Simulation summary

Task: estimate the HSE06 result for tin incorporated on the magnesium sublattice (SnMg) in ordered Mg0.5Zn0.5O in No. 26 (an ordered alloy) (remark: a further charge may be stable).
Answer: highest thermodynamically stable charge state 2 e and q_min (lowest stable charge state) 0.00 e

Task: estimate the r2SCAN+rVV10 result for α-cristobalite SiO2(101) in reconstructed form, with surface NH2, after adsorption of 2.5 HCl per nm² (1.63 nm² cell) (remark: from a provisional projection; the surface is metastable, as it has a lower form).
Answer: ⟨ICOHP⟩ of intact Si–O back bonds, before modification, surface Si sites taking up 1 added Cl -8.91 eV and back-bond strength as mean ICOHP after modification, intact Si–O bonds of surface Si bonded to 1 added Cl -8.94 eV

Q: What does r2SCAN give for a Zn atom (bonded to 4 O; 3.97 Å from the defect) at an O vacancy holding one H (charge +1; as H on metal; the missing O was bonded to 4 In; nearest metals In at 1.9 Å, In at 2.4 Å, In at 2.4 Å, In at 2.8 Å and Zn at 3.5 Å) in amorphous oxide of In and Zn in the atomic ratio 2:1 (remark: not checked against measurements; a learned potential made the glass; without the cell's charged background, about 0.2 eV higher per unit of positive charge; with the core hole its sign may differ)?
A: The Zn 1s binding energy shift in the initial-state approximation, relative to the Zn mean in the pristine film is -0.50 eV and the initial-state ΔBE(Zn 1s) vs. the same atom without the defect is -0.04 eV.

Task: estimate the transition-state theory on RPBE with PBEsol's prefactor result for a single Ir atom adsorbed at an A-type, square-microfaceted step of Ti(0001) (remark: the same calculation in r2SCAN+rVV10 missed its lab check on barriers; the adatom is metastable, as it's lower once it enters or rearranges the surface; the prefactor is assumed, and may be tenfold off).
Answer: push-out rate per path for descending the step at 25 °C 300 s⁻¹, push-out rate per path for descending the step at 100 °C 29000 s⁻¹, push-out rate per path for descending the step at 250 °C 5.2e+06 s⁻¹ and push-out rate per path for descending the step at 400 °C 9.2e+07 s⁻¹

Q: What does r2SCAN give for interstitial F in a stack of amorphous ZrO2 between TiN(001) electrodes with 5.2 extra O per nm² (2.4 Å from the electrode's outer plane at interface 1, 8.6×10¹³ per cm²) (remark: one site in one model; only metastable here; includes a wider rearrangement of the stack; not checked against measurements)?
A: The E_f(EF,electrode) relative to molecular F2 is -2.12 eV.

Task: estimate the LAK + Landauer transport result for Ni at the (11-21)[1-100] symmetric tilt grain boundary in hcp Ru (substituting for Ru, 2.39 solute atoms per nm²) (remark: the same calculation in r2SCAN missed its lab check on pure metals' clean boundaries; may not be converged).
Answer: excess specific resistance relative to the clean boundary 0.059 fΩ m², area-specific resistance 0.457 fΩ m², average reflection probability R 41.8 % and Landauer conductance per unit area 0.9149 ×10¹⁵ S/m²

Q: What does r2SCAN+rVV10 give for the reaction O-H* + Cu(dmap)2 → O-Cu(dmap)* + Hdmap (first ligand exchange; dmap = 1-dimethylamino-2-propoxo) on hydroxylated (0001) surface of α-Al2O3 with a bridging OH density of 15.3 nm⁻² (1.37 nm² cell) (remark: not checked against measurements)?
A: The binding energy before reaction (negative if bound) is -1.69 eV, the reaction energy ΔE, separated reactants → separated products is 0.17 eV, the E(separated products, best site found) − E(separated reactants) is -0.16 eV, the pre-desorption reaction energy, from separated reactants to adsorbed products is -0.67 eV and the product desorption energy is 0.84 eV.

Q: What does r2SCAN+rVV10 give for a single HfSe2 sheet on a polar monolayer Ga2Se3 substrate of the α-In2Se3 structure type (1×1 on 1×1 cells, the polar layer strained to fit, the polar layer's dipole towards HfSe2, which lies on its fourfold side) (remark: not checked against measurements; rough, as the gap is nearly or fully closed)?
A: The calculated band gap Eg is 0.07 eV.

Task: estimate the LAK with a full core hole on r2SCAN geometries result for an O atom (neighbours Ga at 1.84 Å (which has 4 O), In at 2.18 Å (6 O), In at 2.20 Å (5 O); 2.19 Å from the defect) at an O vacancy (charge +2; the missing O was bonded to 2 In and 1 Ga; nearest metals In at 2.0 Å, In at 2.1 Å, Ga at 2.4 Å, In at 2.9 Å and Ga at 3.4 Å) in amorphous oxide of In and Ga in the atomic ratio 2:1 (remark: such values missed their lab check; a learned potential made the glass; includes a lasting rearrangement of the glass).
Answer: chemical shift of the O K absorption edge onset vs. the same atom with the defect absent 0.08 eV and shift in the center of gravity of the O K-edge absorption relative to the same atom without the defect -0.52 eV

Q: What does DD-PBE0 on HSE06 geometries give for the scandium-tantalum pair (ScHf–TaHf) in ordered Hf0.5Zr0.5O2 in No. 7 (polar orthorhombic phase, Hf and Zr in alternate (001) planes, charge +1, spin 1/2, about C1 symmetry, nucleus: Zr with 7 O at 2.02 to 2.27 Å, 2.27 Å from the atom with the most spin) (remark: the isotropic part is numerically unsure by about 3 MHz; the isotropic part lacks core polarization)?
A: The isotropic hyperfine parameter a for zirconium-91 is 7.35 MHz.

Task: estimate the PBEsol on r2SCAN geometries result for Al migration by the vacancy mechanism in NbSi2 in P6222 (on Si's site, paired with a vacancy of Si) (remark: not checked against measurements).
Answer: impurity–vacancy binding energy (positive if attractive) 0.01 eV

Q: What does ωB97M-V//ωB97X-D3(BJ) give for the initial complex of MoH2Cl3 with AlH3 on the gas-phase ligand-exchange pathway to MoH3Cl2 + AlH2Cl (doublet) (remark: not checked against measurements)?
A: The ΔH(298 K) relative to separated reactants is -78.9 kJ/mol.

Q: What does r2SCAN on r2SCAN+rVV10 geometries give for the reaction Si-O + H2O → Si-OH + H-O of one molecule with one Si-O bond in TiSi2O6 in the amorphous state (at one 1.61 Å bond picked as typical, with the attacked Si bonded to 4 O, and the leaving O to 2 Si at an angle of 155° to the bond) (remark: the same calculation in r2SCAN+rVV10 missed its lab check on reaction energies; a learned potential made the glass; other bonds change too; the search is unsure in glasses with a metal)?
A: The reaction energy relative to the gas-phase molecule and the pristine glass (negative = exothermic) is 0.01 eV.

Task: estimate the ωB97M-V/SMD//B3LYP-D4 result for the third TS of the aqueous Hf(OH)3-OHf(OH)3 + H3PO4 reaction (Hf-O bond-breaking pathway, cluster model of HfO2) (2 further explicit waters, etchant at 1 mol/L, a path on which the metal first binds the new group; at this point: H transfer).
Answer: bond order (Wiberg) of the Hf–O linkage to the departing fragment 0.52, partial charge on the central Hf from IAO population analysis 1.72 e and IAO charge on the leaving O -0.83 e

Task: estimate the r2SCAN+rVV10 result for polar orthorhombic (Pca21) Hf0.25Zr0.75O2 with Al on 6.25% of the cation sites and compensating vacancies on 1.56% of the O sites (stress-free, one quasi-random Zr23Hf7Al2O63 cell, uniform polarization reversal with oxygen crossing the cation planes, through Pbcm).
Answer: average displacement of the anions with respect to the cations 0.776 angstrom and average effective charge carried by an anion during switching -2.01 e

Task: estimate the DD-RSH-CAM result for lithium incorporated on the hafnium sublattice (LiHf) in CdI2-type hafnium disulphide (remark: a charge may not be stable).
Answer: ε(2+/+) − Ev 0.29 eV and Ec − ε(2+/+) 1.77 eV

Task: estimate the rev-vdW-DF2//r2SCAN+rVV10 result for the etch step (*NH)2(*O)SiF + HCl(g) → (*NH)(*O)SiClF + *NH2 (HCl breaking the Si-N back bond) on amorphous Si2N2O with 1.7 NH2, 3.4 OH and 3.4 NH per nm² (at the Si that starts bonded to F at 1.59, O at 1.64, N at 1.69 and N at 1.71 Å, whose 1.71 Å bond breaks, 1.18 nm² cell) (remark: r2SCAN+rVV10 missed its lab check on barriers; a higher saddle may lie on the way; its edge-sharing tetrahedra may be unusually reactive; one patch of a glass that a learned potential made; one site of one small amorphous model; the saddle covers only a later part of the step; the saddle covers only part of the step; the surface is metastable, as it has a lower form).
Answer: reverse barrier 0.72 eV

Q: What does DD-RSH-CAM give for boron incorporated on the tellurium sublattice (BTe) in ordered Mg0.75Cd0.25Te in No. 215 (an ordered alloy) (remark: spin-orbit coupling matters here, and is left out)?
A: The ε(3+/2+) − Ev is 0.89 eV, the Ec − ε(3+/2+) is 2.46 eV, the ε(2+/0) − Ev is 1.10 eV, the Ec − ε(2+/0) is 2.25 eV, the ε(0/-) − Ev is 1.74 eV and the Ec − ε(0/-) is 1.62 eV.

Q: What does r2SCAN give for the sulfur-sulfur pair (SO–SO) in monoclinic gallium(III) oxide (charge +2, on the O site with 3 Ga at 1.84 to 1.94 Å, atom: Ga with 3 O at 1.80 to 1.83 Å and 1 S at 2.27 Å, 2.3 Å from the defect)?
A: The ground-state Bader charge of Ga is 1.81 e and the Bader charge difference Δq of Ga (defective minus pristine crystal) is -0.10 e.

Q: What does r2SCAN+rVV10 give for an SnS-type monolayer of PbSnSSe (Sn and S above, Pb and Se below) (uniform polarization reversal at fixed lattice, at the transition state) (remark: not checked against measurements)?
A: The d(Pb–S) for 5-fold coordinated Pb is 2.65 angstrom, the distance from 5-fold coordinated lead to the nearest selenium atom is 2.99 angstrom, the maximum Pb–Se bond length for Pb with coordination number 5 is 3.09 angstrom, the d(Sn–Se) for 5-fold coordinated Sn is 2.69 angstrom, the distance from 5-fold coordinated tin to the nearest sulfur atom is 2.78 angstrom and the maximum Sn–S bond length for Sn with coordination number 5 is 3.34 angstrom.

Q: What does r2SCAN give for an H atom (neighbours In at 1.78 Å (which has 4 O), In at 2.20 Å (4 O); nearest O at 2.59 and 2.85 Å) at an O vacancy holding one H (charge +1; as H on metal; the missing O was bonded to 3 In; nearest metals In at 2.1 Å, In at 2.3 Å, In at 2.4 Å, Zn at 3.1 Å and In at 3.8 Å) in amorphous oxide of In and Zn in the atomic ratio 5:1 (remark: such values missed their lab check, which had only other elements; a learned potential made the glass)?
A: The ²H QCC (C_Q) is 0.058 MHz and the quadrupole asymmetry parameter η is 0.19.

Task: estimate the r2SCAN ΔSCF on r2SCAN+rVV10 geometries result for a surface O atom (bonded to 2 Sn, and to Al of the adsorbate; 0.7 Å below the adsorbate-free surface's top heavy atom) beside the adsorbed product of the step O-H* + AlMe3 → O-AlMe2* + CH4 on hydroxylated rutile SnO2(110), 4.7 OH_t and 4.7 OH_b per nm² (coverage 0.78 per nm²) (remark: its lab check passed, but had no case like this; the product may have lower forms).
Answer: binding energy Eb of the oxygen 1s level with respect to the vacuum level of the surface without adsorbates (calibrated to one measured line) 536.20 eV, O 1s chemical shift referenced to the substrate's own O 1s line 0.20 eV, O 1s XPS shift due to initial-state effects, measured from the substrate's own peak -0.14 eV and O 1s final-state shift vs. the substrate line 0.34 eV

Q: What does r2SCAN ΔSCF on r2SCAN+rVV10 geometries give for a Ru atom (bonded to 4 O, and to O of the surface) of intact adsorbed RuO4 on clean monoclinic HfO2(001) surface (coverage 0.95 per nm²) (remark: not checked against measurements; the surface is metastable, as it has a lower form; a bond of the surface opens; less sure, as electrons probably drifted into a level that the hole pulls down; less sure for a transition metal in a compound)?
A: The EB(Ru 3d5/2) − EB(Ru 3d5/2 of Ru bonded to 4 O in gas-phase RuO4) is -4.31 eV and the Ru 3d5/2 BE shift due to final-state effects, referenced to Ru with 4 bonded O neighbors in RuO4 vapor is -2.37 eV.

Task: estimate the RPBE on r2SCAN+rVV10 geometries result for the W(110)/wz-Al0.67Sc0.33N(0001)/W(110) heterostructure under short-circuit conditions (8 cation planes thick, ordered alloy with zigzag chains of the rarer cation, bcc W strained to fit the film, abrupt single-domain model, with 1/3 N removed for each outermost cation at its top interface) (remark: not checked against measurements).
Answer: ΦBn(P↑) − ΦBn(P↓), averaged over both interfaces -0.16 eV and energy of the up-polarized state relative to the down-polarized state 0.50 J/m²